{"compound": "tetragonal-phase (P4mm) BaTiO3(001) with SrO-terminated SrRuO3(001) top and bottom contacts shorted together", "system": "17 cation planes thick, ending in TiO2, cubic perovskite SrRuO3 strained to fit the film, abrupt single-domain model, with Hf in place of all the outermost cations at its top interface", "method": "r²SCAN+rVV10", "remark": "not checked against measurements", "shift in the average of the top and bottom electron barriers on switching the polarization from down to up [eV]": 0.10, "energy of the up-polarized state relative to the down-polarized state [J m-2]": 0.04, "V_top for equally stable P↑ and P↓ states (first order) [V]": -0.08}
{"compound": "ferroelectric Pca2_1 Hf0.5Zr0.5O2(001) film sandwiched between W(110) electrodes under short-circuit conditions", "system": "8 cation planes thick, ordered alloy, bcc W strained to fit the film, abrupt single-domain model, polarization counted from cubic fluorite, with 1 O added for each outermost cation at its top interface", "method": "TASK on r²SCAN+rVV10 geometries", "remark": "not checked against measurements", "shift in the average of the top and bottom electron barriers on switching the polarization from down to up [eV]": -0.64}
{"compound": "wurtzite Al0.67Sc0.33N(0001) capacitor with short-circuited Pt(111) electrodes", "system": "8 cation planes thick, ordered alloy with zigzag chains of the rarer cation, fcc Pt strained to fit the film, abrupt single-domain model, with Si in place of all the outermost cations at its top interface", "method": "PBEsol on r²SCAN+rVV10 geometries", "remark": "not checked against measurements; an electrode reconstructed", "shift in the average of the top and bottom electron barriers on switching the polarization from down to up [eV]": 0.14, "energy of the up-polarized state relative to the down-polarized state [J m-2]": 0.55}
{"compound": "ferroelectric Pca2_1 Hf0.5Zr0.5O2(111) film sandwiched between Ru(0001) electrodes under short-circuit conditions", "system": "6 cation planes thick, ordered alloy, hcp Ru strained to fit the film, abrupt single-domain model, polarization counted from cubic fluorite, with 1/2 H added for each outermost cation at its top interface", "method": "LDA on r²SCAN+rVV10 geometries", "remark": "not checked against measurements", "shift in the average of the top and bottom electron barriers on switching the polarization from down to up [eV]": -0.06, "energy of the up-polarized state relative to the down-polarized state [J m-2]": -0.21}
{"compound": "(001)-oriented polar orthorhombic Hf0.5Zr0.5O2 (space group Pca2_1) between short-circuited titanium-terminated TiN(111) electrodes", "system": "8 cation planes thick, ordered alloy, rock-salt TiN strained to fit the film, abrupt single-domain model, polarization counted from cubic fluorite, with 1/2 O removed for each outermost cation at its top interface", "method": "r²SCAN+rVV10", "remark": "not checked against measurements", "shift in the average of the top and bottom electron barriers on switching the polarization from down to up [eV]": -0.03, "energy of the up-polarized state relative to the down-polarized state [J m-2]": -0.03, "V_top for equally stable P↑ and P↓ states (first order) [V]": 0.03}
{"compound": "wurtzite Al0.67Sc0.33N(0001) capacitor with short-circuited Al(111) electrodes", "system": "8 cation planes thick, ordered alloy with zigzag chains of the rarer cation, fcc Al strained to fit the film, abrupt single-domain model, with 1/3 O added for each outermost cation at its top interface", "method": "RPBE on r²SCAN+rVV10 geometries", "remark": "not checked against measurements; an electrode reconstructed", "shift in the average of the top and bottom electron barriers on switching the polarization from down to up [eV]": -0.56, "energy of the up-polarized state relative to the down-polarized state [J m-2]": -0.05}
{"compound": "ferroelectric Pca2_1 Hf0.5Zr0.5O2(001) film sandwiched between Mo(110) electrodes under short-circuit conditions", "system": "8 cation planes thick, ordered alloy, bcc Mo strained to fit the film, abrupt single-domain model, polarization counted from cubic fluorite, with 1/2 O added for each outermost cation at its top interface", "method": "TASK on r²SCAN+rVV10 geometries", "remark": "not checked against measurements", "shift in the average of the top and bottom electron barriers on switching the polarization from down to up [eV]": 0.14}
{"compound": "metal–ferroelectric–metal stack (P4mm PbTiO3 (001) film, IrAl (001) electrodes with Ir termination, short-circuited)", "system": "16 cation planes thick, ending in TiO2 below and PbO above, CsCl-type IrAl strained to fit the film, abrupt single-domain model", "method": "LDA on r²SCAN+rVV10 geometries", "remark": "not checked against measurements; the electrode is strained by up to 8.3%; carriers spilled into the film in r2SCAN+rVV10, so barriers and fields reflect a pinned band edge, not the interface", "shift in the average of the top and bottom electron barriers on switching the polarization from down to up [eV]": 0.41}
{"compound": "a shorted capacitor of wurtzite Al0.67Sc0.33N (0001) between Ti-ended TiN(111) electrodes", "system": "8 cation planes thick, ordered alloy with zigzag chains of the rarer cation, rock-salt TiN strained to fit the film, abrupt single-domain model, with 1/3 N removed for each outermost cation at its top interface", "method": "RPBE on r²SCAN+rVV10 geometries", "remark": "not checked against measurements; the electrode is strained by up to 5.6%", "shift in the average of the top and bottom electron barriers on switching the polarization from down to up [eV]": -0.48, "energy of the up-polarized state relative to the down-polarized state [J m-2]": 0.06}